compound & symmetry & system & functional & remark & result \\
\hline
Ba2BiSb2 & Immm & r2SCAN structure, axes a < b < c & LAK & without dispersion, so weakly bound layers or chains may lie too far apart & mean Fermi velocity 7.69 ×10⁵ m/s \\
vitreous Ta2O5 & - & reaction Ta-O + H2O → Ta-OH + H-O of one molecule with one Ta-O bond, single reaction site picked for a low TS: breaking bond 2.06 Å, first shell of attacked Ta 5 O, first shell of leaving O 2 Ta, angle at leaving atom 139° & r2SCAN+rVV10 & this method missed its lab check on reaction energies; a learned potential made the glass; other bonds change too; the search is unsure in glasses with a metal; the attacked bond doesn't fully break & free energy of reaction (each gas at 1 bar, 25 °C) -0.05 eV; free energy of reaction (each gas at 1 bar, 400 °C) 0.59 eV; free energy of reaction (each gas at 1 bar, 900 °C) 1.39 eV \\